According to r2SCAN+rVV10, non-crystalline B₂O₃-doped SiO₂ (9.9 mol% B₂O₃) (remark: a learned potential made the glass; the cells have voids) has a specific heat capacity in the harmonic approximation at 500 K of 1.00 kJ/(kg K) and a specific heat capacity in the harmonic approximation at 600 K of 1.07 kJ/(kg K).
According to r2SCAN+rVV10, amorphous Hf80Si20 oxynitride with 48% N (remark: a learned potential made the glass) has a specific heat capacity in the harmonic approximation at 500 K of 0.328 kJ/(kg K) and a specific heat capacity in the harmonic approximation at 600 K of 0.341 kJ/(kg K).
At the r2SCAN+rVV10 level, non-crystalline Si₀.₈₁B₀.₁₉O₁.₇₄N₀.₁₁ (remark: a learned potential made the glass) shows a specific heat capacity in the harmonic approximation at 100 K of 0.262 kJ/(kg K), a specific heat capacity in the harmonic approximation at 150 K of 0.413 kJ/(kg K), a specific heat capacity in the harmonic approximation at 200 K of 0.543 kJ/(kg K), a specific heat capacity in the harmonic approximation at 250 K of 0.654 kJ/(kg K), a specific heat capacity in the harmonic approximation at 300 K of 0.750 kJ/(kg K) and a specific heat capacity in the harmonic approximation at 400 K of 0.899 kJ/(kg K).
According to DFT-r2SCAN, a-Fe₇₁Hf₁₄Co₉Si₆ (remark: a learned potential made the glass) has a specific heat capacity in the harmonic approximation at 500 K of 0.336 kJ/(kg K) and a specific heat capacity in the harmonic approximation at 600 K of 0.339 kJ/(kg K).
According to DFT-r2SCAN, a-Fe₇₂B₁₇Zr₁₁ (remark: a learned potential made the glass) has a specific heat capacity in the harmonic approximation at 500 K of 0.452 kJ/(kg K) and a specific heat capacity in the harmonic approximation at 600 K of 0.459 kJ/(kg K).
At the r2SCAN+rVV10 level, non-crystalline Si₀.₅₄Al₀.₂₆La₀.₁₄B₀.₀₆O₀.₇₉N₀.₆₅ (remark: a learned potential made the glass) shows a specific heat capacity in the harmonic approximation at 100 K of 0.191 kJ/(kg K), a specific heat capacity in the harmonic approximation at 150 K of 0.313 kJ/(kg K), a specific heat capacity in the harmonic approximation at 200 K of 0.420 kJ/(kg K), a specific heat capacity in the harmonic approximation at 250 K of 0.510 kJ/(kg K), a specific heat capacity in the harmonic approximation at 300 K of 0.585 kJ/(kg K) and a specific heat capacity in the harmonic approximation at 400 K of 0.694 kJ/(kg K).
At the r2SCAN+rVV10 level, amorphous B63Al37 oxynitride with 24% N (remark: a learned potential made the glass) shows a specific heat capacity in the harmonic approximation at 100 K of 0.258 kJ/(kg K), a specific heat capacity in the harmonic approximation at 150 K of 0.430 kJ/(kg K), a specific heat capacity in the harmonic approximation at 200 K of 0.586 kJ/(kg K), a specific heat capacity in the harmonic approximation at 250 K of 0.723 kJ/(kg K), a specific heat capacity in the harmonic approximation at 300 K of 0.840 kJ/(kg K) and a specific heat capacity in the harmonic approximation at 400 K of 1.02 kJ/(kg K).
According to DFT-r2SCAN, a-Mo₅₄B₄₀W₆ (remark: a learned potential made the glass) has a specific heat capacity in the harmonic approximation at 500 K of 0.337 kJ/(kg K) and a specific heat capacity in the harmonic approximation at 600 K of 0.347 kJ/(kg K).
At the r2SCAN+rVV10 level, amorphous Al54Ba25Si16Sr5 oxide (remark: a learned potential made the glass) shows a specific heat capacity in the harmonic approximation at 500 K of 0.638 kJ/(kg K) and a specific heat capacity in the harmonic approximation at 600 K of 0.668 kJ/(kg K).
According to r2SCAN+rVV10, amorphous Sn60In20W20 oxide (remark: a learned potential made the glass) has a specific heat capacity in the harmonic approximation at 500 K of 0.416 kJ/(kg K) and a specific heat capacity in the harmonic approximation at 600 K of 0.431 kJ/(kg K).
According to r2SCAN+rVV10, non-crystalline Al₂O₃-Li₂O-SiO₂ (29.9 mol% Li₂O and 29.1 mol% SiO₂, balance Al₂O₃) (remark: a learned potential made the glass) has a specific heat capacity in the harmonic approximation at 100 K of 0.296 kJ/(kg K), a specific heat capacity in the harmonic approximation at 150 K of 0.495 kJ/(kg K), a specific heat capacity in the harmonic approximation at 200 K of 0.664 kJ/(kg K), a specific heat capacity in the harmonic approximation at 250 K of 0.801 kJ/(kg K), a specific heat capacity in the harmonic approximation at 300 K of 0.911 kJ/(kg K) and a specific heat capacity in the harmonic approximation at 400 K of 1.06 kJ/(kg K).
According to r2SCAN+rVV10, non-crystalline B₀.₇₈C₀.₁₃H₀.₀₉ (2.095 g/cm3) (remark: a learned potential made the glass) has a specific heat capacity in the harmonic approximation at 500 K of 1.75 kJ/(kg K) and a specific heat capacity in the harmonic approximation at 600 K of 1.91 kJ/(kg K).
According to r2SCAN+rVV10, non-crystalline La₂O₃-TiO₂-ZrO₂-Ta₂O₅ (37 mol% TiO₂, 14.8 mol% ZrO₂ and 3.7 mol% Ta₂O₅, balance La₂O₃) (remark: a learned potential made the glass) has a specific heat capacity in the harmonic approximation at 500 K of 0.439 kJ/(kg K) and a specific heat capacity in the harmonic approximation at 600 K of 0.451 kJ/(kg K).
At the r2SCAN+rVV10 level, non-crystalline Sc₂O₃-doped Ta₂O₅ (12 mol% Sc₂O₃) (remark: a learned potential made the glass) shows a specific heat capacity in the harmonic approximation at 100 K of 0.132 kJ/(kg K), a specific heat capacity in the harmonic approximation at 150 K of 0.194 kJ/(kg K), a specific heat capacity in the harmonic approximation at 200 K of 0.242 kJ/(kg K), a specific heat capacity in the harmonic approximation at 250 K of 0.279 kJ/(kg K), a specific heat capacity in the harmonic approximation at 300 K of 0.307 kJ/(kg K) and a specific heat capacity in the harmonic approximation at 400 K of 0.344 kJ/(kg K).
At the r2SCAN+rVV10 level, non-crystalline SiO₂-Al₂O₃-CaO (25.4 mol% CaO and 15.6 mol% Al₂O₃, balance SiO₂) (remark: a learned potential made the glass) shows a specific heat capacity in the harmonic approximation at 500 K of 0.948 kJ/(kg K) and a specific heat capacity in the harmonic approximation at 600 K of 1.00 kJ/(kg K).
At the r2SCAN+rVV10 level, amorphous Si66Mg20Ge14 oxide (remark: a learned potential made the glass; the cells have voids) shows a specific heat capacity in the harmonic approximation at 500 K of 0.902 kJ/(kg K) and a specific heat capacity in the harmonic approximation at 600 K of 0.955 kJ/(kg K).
According to r2SCAN+rVV10, non-crystalline Si₀.₆₅Al₀.₃₅O₁.₂₈N₀.₃₆ (remark: a learned potential made the glass) has a specific heat capacity in the harmonic approximation at 100 K of 0.227 kJ/(kg K), a specific heat capacity in the harmonic approximation at 150 K of 0.387 kJ/(kg K), a specific heat capacity in the harmonic approximation at 200 K of 0.526 kJ/(kg K), a specific heat capacity in the harmonic approximation at 250 K of 0.644 kJ/(kg K), a specific heat capacity in the harmonic approximation at 300 K of 0.741 kJ/(kg K) and a specific heat capacity in the harmonic approximation at 400 K of 0.886 kJ/(kg K).
According to r2SCAN+rVV10, non-crystalline Al₂O₃-BaO (49.6 mol% BaO, balance Al₂O₃) (remark: a learned potential made the glass) has a specific heat capacity in the harmonic approximation at 500 K of 0.592 kJ/(kg K) and a specific heat capacity in the harmonic approximation at 600 K of 0.617 kJ/(kg K).
At the r2SCAN+rVV10 level, amorphous Al65Si35 oxynitride with 50% N (remark: a learned potential made the glass) shows a specific heat capacity in the harmonic approximation at 500 K of 0.990 kJ/(kg K) and a specific heat capacity in the harmonic approximation at 600 K of 1.05 kJ/(kg K).
At the r2SCAN+rVV10 level, non-crystalline Se₆₅Sb₂₇Sn₈ (remark: a learned potential made the glass) shows a specific heat capacity in the harmonic approximation at 100 K of 0.203 kJ/(kg K), a specific heat capacity in the harmonic approximation at 150 K of 0.233 kJ/(kg K), a specific heat capacity in the harmonic approximation at 200 K of 0.246 kJ/(kg K), a specific heat capacity in the harmonic approximation at 250 K of 0.253 kJ/(kg K), a specific heat capacity in the harmonic approximation at 300 K of 0.257 kJ/(kg K) and a specific heat capacity in the harmonic approximation at 400 K of 0.261 kJ/(kg K).
According to r2SCAN+rVV10, amorphous Ta56Ti37Sc7 oxide (remark: a learned potential made the glass) has a specific heat capacity in the harmonic approximation at 100 K of 0.152 kJ/(kg K), a specific heat capacity in the harmonic approximation at 150 K of 0.231 kJ/(kg K), a specific heat capacity in the harmonic approximation at 200 K of 0.292 kJ/(kg K), a specific heat capacity in the harmonic approximation at 250 K of 0.339 kJ/(kg K), a specific heat capacity in the harmonic approximation at 300 K of 0.375 kJ/(kg K) and a specific heat capacity in the harmonic approximation at 400 K of 0.421 kJ/(kg K).
At the r2SCAN+rVV10 level, amorphous Ta61Ti26La13 oxide (remark: a learned potential made the glass) shows a specific heat capacity in the harmonic approximation at 500 K of 0.404 kJ/(kg K) and a specific heat capacity in the harmonic approximation at 600 K of 0.418 kJ/(kg K).
According to r2SCAN+rVV10, non-crystalline Si₀.₆₈Y₀.₂B₀.₁₂O₀.₅₇N₀.₈₅ (remark: a learned potential made the glass) has a specific heat capacity in the harmonic approximation at 500 K of 0.805 kJ/(kg K) and a specific heat capacity in the harmonic approximation at 600 K of 0.858 kJ/(kg K).
According to r2SCAN+rVV10, non-crystalline Hf₀.₅Lu₀.₃₈Al₀.₁₂O₀.₇N₀.₇ (remark: a learned potential made the glass) has a specific heat capacity in the harmonic approximation at 100 K of 0.115 kJ/(kg K), a specific heat capacity in the harmonic approximation at 150 K of 0.164 kJ/(kg K), a specific heat capacity in the harmonic approximation at 200 K of 0.202 kJ/(kg K), a specific heat capacity in the harmonic approximation at 250 K of 0.232 kJ/(kg K), a specific heat capacity in the harmonic approximation at 300 K of 0.253 kJ/(kg K) and a specific heat capacity in the harmonic approximation at 400 K of 0.281 kJ/(kg K).